First-principles data

gaseous IrCp(CO), name: carbonyl(cyclopentadienyl)iridium
functional: ωB97M-V//ωB97X-D3(BJ)
remark: a ground state's spin is unsure
C(2p) character of the hole left by vertical ionisation: 34 %
Ir(5d) character of the hole left by vertical ionisation: 32 %
Ir(6s) character of the hole left by vertical ionisation: 26 %
vacated-MO fraction outside the free atoms' occupied AO shells (vertical ionization): 4 %
RMS radius of the vertically ionized orbital: 1.9 angstrom

the transition state of the gas-phase protolysis TaF5 + (CH3)2NNH2 → Ta(CH3N(CH3)NH)F4 + HF, singlet path
functional: ωB97X-D3(BJ)
Ta-F distance (breaking bond): 2.23 angstrom
Mayer bond order (MBO) of the Ta–F bond being broken: 0.41
H-N distance (breaking bond): 1.33 angstrom
Mayer bond order (MBO) of the H–N bond being broken: 0.35
bond-forming Ta···N distance: 2.15 angstrom
Mayer bond order of the incipient Ta···N bond: 1.14

isolated neutral Sn–Xe atom pair, lowest state found, head-on (180° c.m. scattering), c.m. energies
functional: scalar-relativistic LDA
remark: not checked against measurements
turning-point distance for a collision energy of 1000 eV: 0.740 angstrom
turning-point distance for a collision energy of 3000 eV: 0.532 angstrom

gas-phase reaction GeH3Et → GeH3 + Et
functional: ωB97M(2)//PBE0-D3(BJ)
BDE at 298 K: 317.4 kJ mol⁻¹

interstitial H near SiO2 on the (0001) and (000-1) faces of 4H-SiC, 4.1 Å into the amorphous SiO2 from interface 2, the C face, (000-1), of 4H-SiC against SiO2, bonded to 1 O at charge +1, bonded to 1 Si at charge -1
functional: TASK
remark: one site in one model; shallow levels aren't counted
favored charge state with the Fermi energy at the 4H-SiC VBM: 1 e
stable charge q for a Fermi energy at the 4H-SiC conduction-band edge: -1 e

hydroxylated m-HfO2(-111) with terminal and bridging OH coverages of 2.3 and 2.3 nm⁻², O atom (bonded to H and C; donating an H bond to O) of intact adsorbed HCOOH, adsorption density 0.76 nm⁻²
functional: r2SCAN ΔSCF on r2SCAN+rVV10 geometries
remark: not checked against measurements; at best metastable, as a reacted form is lower
XPS chemical shift of O 1s vs. O bonded to H and C in the free HCOOH molecule: -1.75 eV
initial-state part of the O 1s shift (relative to O bonded to H and C in gaseous HCOOH): 0.08 eV
final-state (screening) part of the O 1s shift (relative to O bonded to H and C in gaseous HCOOH): -1.83 eV

free-standing (110)-oriented anatase TiO2 film (I41/amd, 12 cation layers thick), with 1 adsorbed H2O per face in a 25 Å² surface unit cell
functional: r2SCAN+rVV10
remark: not checked against measurements
average cation Bader charge in cation layer 1 from the surface (averaged over both surfaces): 2.31 e
average cation Bader charge in cation layer 2 from the surface (averaged over both surfaces): 2.33 e
average cation Bader charge in cation layer 3 from the surface (averaged over both surfaces): 2.36 e
average cation Bader charge in cation layer 4 from the surface (averaged over both surfaces): 2.35 e
average cation Bader charge in cation layer 5 from the surface (averaged over both surfaces): 2.36 e
average cation Bader charge in cation layer 6 from the surface (averaged over both surfaces): 2.36 e

gas-phase dissociative ionization e⁻ + GaH(OMe)2 → Ga(OMe)2⁺ + H + 2 e⁻
functional: CCSD(T)//ωB97X-D3(BJ)
remark: not checked against measurements
0 K thermochemical limit for the reaction: 10.81 eV

Pd adatom on free-standing graphene with a divacancy having 4 edge C atoms substituted by N, relaxed adsorption geometry
functional: r2SCAN+rVV10
remark: this method missed its lab check
atom-to-midplane distance of the sheet: 0.00 angstrom

Ta adatom on free-standing 1H-MoS2 monolayer with a θ = 21.8° 5-7 tilt GB featuring S-S bonds
functional: HSE06+rVV10 on r2SCAN+rVV10 geometries
remark: the same calculation in r2SCAN+rVV10 missed its lab check
E_b at the lowest-energy site, relative to the free atom (positive = bound): 10.60 eV
ΔE at the most stable site, relative to an adatom on the defect-free sheet: -7.67 eV

alpha-stannous oxide, oxygen divacancy (V_O–V_O), charge +2, atom: O with 4 Sn at 2.15 to 2.43 Å, 2.4 Å from the defect
functional: r2SCAN
remark: the vacancy's electrons may be shared out unevenly
ground-state Bader charge of O: -1.31 e
Δq_Bader(O) relative to the pristine bulk: 0.01 e

wurtzite-type Al0.67Sc0.33N with gallium substituted on 16.7% of the cation sites, (0001) epitaxial film, +3% biaxial strain, alloy modeled by one Al24Sc16Ga8N48 SQS
functional: r2SCAN+rVV10
remark: not checked against measurements
a lattice parameter: 3.368 angstrom
c lattice parameter: 4.846 angstrom

H2 adsorbed on Co/Si-terminated CoSi2(110)
functional: rev-vdW-DF2
ΔE_ZPE upon adsorption: 0.12 eV
net Bader charge of the adsorbate: -0.04 e
change in work function due to adsorption of one adsorbate per 1.21 nm²: -0.17 eV
highest harmonic vibrational frequency of the adsorbate: 2797 cm⁻¹

fcc Cu(111)/hcp Ru(0001) interface with 2.7 O atoms/nm², bottom layer named first, 13:12 surface-cell coincidence, residual strain ≤ 1.4%, close-packed rows at 16° to those of the preceding crystal
functional: LAK + Landauer transport
remark: the same calculation in r2SCAN missed its lab check on sharp joins of pure metals; an idealized interface; a lower structure may exist
RA: 0.965 fΩ m²
mean electron reflection probability for incidence from the lower Cu: 47.2 %
average reflection probability R for electrons incident from the upper Ru side: 66.2 %
conductance per area from the Landauer formula: 0.5873 ×10¹⁵ S/m²

wurtzite InN (P63mc), Zn on In's site, charge -1, no free-carrier scattering, 1e20 defects/cm³
functional: r2SCAN + T-matrix and Boltzmann transport
remark: this method missed its lab check on dopants that give free carriers; the defect's scattering is probably a little low
mean phonon scattering rate at 0.5 THz due solely to defect-induced IFC changes: 0.0021 ns⁻¹
mean phonon scattering rate at 1 THz due solely to defect-induced IFC changes: 0.046 ns⁻¹
mean phonon scattering rate at 1.5 THz due solely to defect-induced IFC changes: 0.30 ns⁻¹
mean phonon scattering rate at 2 THz due solely to defect-induced IFC changes: 1.2 ns⁻¹
mean phonon scattering rate at 3 THz due solely to defect-induced IFC changes: 14 ns⁻¹
mean phonon scattering rate at 4 THz due solely to defect-induced IFC changes: 20 ns⁻¹

C2H2 adsorbed on Rh(111) precovered with 6.0 CO per nm², 1.01 nm² cell
functional: RPBE//rev-vdW-DF2
remark: the same calculation in rev-vdW-DF2 missed its lab check on clean surfaces
adsorption energy (negative values indicate binding): -1.91 eV
change in adsorbate binding energy from the clean surface (positive = weakened, negative = strengthened): 0.18 eV